Calculated properties

r2SCAN molecular dynamics predicts that the recoil ejection of SiCl2 from the surface of a-SiO2 with free OH (reconstructed) + 4.1 HCl nm⁻² (T = 0 K, supercell area 1.45 nm², one trajectory following a 32.21 eV outward normal recoil of the whole SiCl2 species, with its Si atom 1.29 Å deeper than the topmost atom and 2 Si–O bonds to the surface) (remark: a learned potential made the glass) has a greatest force pulling the SiCl2 back of 9.06 eV/Å, a rise of the SiCl2 at the greatest force of 0.870 Å, an angle of its flight from the normal (as the SiCl2 comes clear) of 5 degrees, a kinetic energy of its lateral motion (as the SiCl2 comes clear) of 0.11 eV, a kinetic energy of its rotation and vibration (as the SiCl2 comes clear) of 0.50 eV and a kinetic energy of the slab (as the SiCl2 comes clear) of 1.79 eV.